Computed values

Within r2SCAN, off-center substitutional F at the Ni site in nickel disilicide (Fm-3m) (remark: not checked against measurements; the real crystal may never be dilute in its defects) is found to have a relative formation energy of F (most stable site = 0) under extreme Ni-rich conditions, at which a native defect forms at no energy cost of 1.60 eV, a relative formation energy of F (most stable site = 0) under extreme Si-rich conditions, at which a native defect forms at no energy cost of 0.00 eV and a relative formation energy of F (most stable site = 0) at chemical potentials midway between the two limits of 0.48 eV.
outward diffusion of N at the Ir(111) surface (1.7 N atoms/nm², from its most stable site 2.15 to 4.3 Å deep to that up to 2.15 Å deep) was studied in RPBE on rescaled rev-vdW-DF2 geometries, where its overall activation barrier Ea (not ZPE-corrected) equals 2.24 eV.
A full inhibitor layer of N,N-dimethylaniline (bound by PhNMe2 → C8H10N* + ½ H2) on clean Mo(110) surface (1.54 nm² periodic slab, molecular surface concentration 2.0 nm⁻²) was studied in rev-vdW-DF2//r2SCAN+rVV10 (remark: r2SCAN+rVV10 missed its lab check on layers' densities and losses), where its average reaction energy per molecule equals -2.81 eV and its energy change on re-adsorption of the most loosely bound inhibitor molecule equals -2.41 eV.
A surface N atom (bonded to H and Al, and to C of the adsorbate; accepting 2 H bonds from N, donating an H bond to N; level with the adsorbate-free surface's top heavy atom; one of 2 alike) beside reacted hexafluorobutadiene (split into C4HF5 (with H from the slab, on N) and F (with no bond to the surface)) on AlN(0001) with 0.75 ML NH2 and 0.25 ML NH3 together capping every top Al atom (adsorption density 1.00 nm⁻²) was studied in r2SCAN on r2SCAN+rVV10 geometries (remark: the slab has an unscreened polarization field; other products may be lower), where its N Bader charge (ground state) equals -1.62 e, its q_Bader(N) with the core hole (hole charge included) equals -1.39 e and its spread of initial-state N 1s binding-energy shifts over like sites (maximum minus minimum) equals 0.09 eV.
Within r2SCAN+rVV10, clean NiAl(110) with adsorbed WCl5 (adsorbed without dissociation, 1.08/nm²) (remark: this method missed its lab check) is found to have a binding energy to the surface (negative if bound) of -2.80 eV.
free-standing monolayer h-BN with a four-atom hole (one N and its three neighbours) whose 6 rim atoms each carry one H, plus one adsorbed Hf atom was studied in rev-vdW-DF2 on r2SCAN+rVV10 geometries (remark: the same calculation in r2SCAN+rVV10 missed its lab check), where its penetration transition-state energy vs. free atom equals 0.21 eV and its transition-state energy for passing through the sheet, relative to an adatom on the pristine sheet equals 0.98 eV.
an isolated system of one neutral krypton atom and one neutral molybdenum atom (pair energy minus the sum of the isolated-atom energies, lowest state found) was studied in scalar-relativistic PBE0 (remark: not checked against measurements), where its interatomic potential energy U(r) at r = 3.5 Å equals 0.040 eV.
the aqueous cleavage of the Si-N bond of SiH(NH2)2-NHSiH3 (a cluster model of hydrogen-rich nitride or polysilazane) by acid hydrolysis with H3O⁺ (3 further explicit waters, etchant at 1 mol/L, associative path) was studied in PBE0-D3(BJ)/SMD//B3LYP-D4 (remark: this method missed its lab check), where its Gibbs free energy of the reactant complex relative to the separated reactants at 25 °C equals -20.8 kJ/mol, its activation free energy from the separated reactants to the first transition state (Si–O bond formation) at 25 °C equals -0.6 kJ/mol, its Gibbs free energy of the first intermediate (adduct) relative to the separated reactants at 25 °C equals -25.8 kJ/mol, its ΔG of the second intermediate vs. separated reactants (adduct, 25 °C) equals -6.2 kJ/mol, its G(INT3, adduct) − G(separated reactants) at 25 °C equals -72.1 kJ/mol and its G_rel (TS4, Si-O formation, 25 °C, zero at separated reactants) equals -28.8 kJ/mol.
Within r2SCAN molecular dynamics, the recoil ejection of N from the surface of β-Si3N4(0001) with 6.0 F and 6.0 NH per nm² (1.50 nm² slab at 0 K, N launched along the outward normal from 1.13 Å below the top atom, 3 bonds to substrate Si) (remark: not checked against measurements; from the kinematics of one elastic head-on hit from behind, so not a sputtering threshold) is found to have a kinematic minimum of the He ion energy for producing the threshold recoil of 19.8 eV, a kinematic minimum of the Ne ion energy for producing the threshold recoil of 14.1 eV, a kinematic minimum of the Ar ion energy for producing the threshold recoil of 17.8 eV, a kinematic minimum of the Kr ion energy for producing the threshold recoil of 27.9 eV, a kinematic minimum of the Xe ion energy for producing the threshold recoil of 39.3 eV and an electron energy at which the maximum energy transfer T_max equals the threshold recoil energy of 81.0 keV.
A Ga atom (with a share of the trapped electrons; neighbours O at 1.90, 1.92 and 1.94 Å; nearest metal Zn at 2.59 Å; 3.98 Å from the defect) at an O vacancy holding one H (charge -1; as H on metal; the missing O was bonded to 1 In, 2 Ga and 1 Zn; nearest metals Ga at 1.8 Å, Ga at 2.1 Å, In at 2.3 Å, Zn at 2.4 Å and In at 3.7 Å) in amorphous InGaZnO4 was studied in r2SCAN (remark: not checked against measurements; a learned potential made the glass; metals trap two of the electrons, and in HSE06 such forms are almost never as stable as charge +1; without the cell's charged background, about 0.2 eV higher per unit of positive charge; with the core hole its sign may differ), where its Ga 1s binding energy shift without final-state effects, relative to the Ga average in the defect-free film equals 0.05 eV and its initial-state Ga 1s core-level shift (CLS) from the same atom's binding energy in the pristine structure equals 0.03 eV.
the reaction MoF6(g) + 7/2 SiH3N(CH3)2(g) → MoSi2(s) + 3/2 SiF4(g) + 7/2 CH3NCH2(g) + 7 H2(g) was studied in r2SCAN+rVV10//rev-vdW-DF2 (remark: this method missed its lab check, putting depositions too far uphill), where its electronic reaction energy ΔEr equals -2.88 eV, its ΔrG at 200 °C, pi = 1 bar for every gas equals -7.90 eV, its ΔrG at 300 °C, pi = 1 bar for every gas equals -8.78 eV and its ΔrG at 400 °C, pi = 1 bar for every gas equals -9.67 eV.
Within ωB97M-V/SMD//B3LYP-D4, the reaction of the OH⁻ anion with Si(OH)3–SnH3 (model compound for SiGeSn) that cleaves the Si–Sn linkage in water (3 additional explicit H₂O, etchant at 1 mol L⁻¹, associative reaction path) (remark: this method missed its lab check) is found to have a free energy of the product complex with respect to the isolated reactants at 25 °C of -103.8 kJ/mol.